Computed values

- Ca2CuWO6 (P-1): r2SCANh energy of formation -2.52 eV/atom